With r²SCAN+rVV10, we obtain for KNiRu2As3 (space group Immm, no. 71) a density of 5.70 g/cm³, a cohesive energy of 4.47 eV/atom and a states at Fermi level of 0.299 per eV per atom.
With r2SCAN, we obtain for Ti3N2S (space group P4/nmm, no. 129) a density of 4.80 g/cm³, a cohesive energy of 6.16 eV/atom and a states at Fermi level of 0.413 per eV per atom.
Calculations on Ge9As (space group P3m1, no. 156) with r²SCAN+rVV10 yield a density of 5.41 g/cm³, an energy above competing phases of 80 meV/atom, a cohesive energy of 3.89 eV/atom and a states at Fermi level of 0.17 per eV per atom.
With r²SCAN+rVV10, we obtain for CrTiO5 (space group P4/n, no. 85) a density of 3.60 g/cm³ and a cohesive energy of 5.66 eV/atom.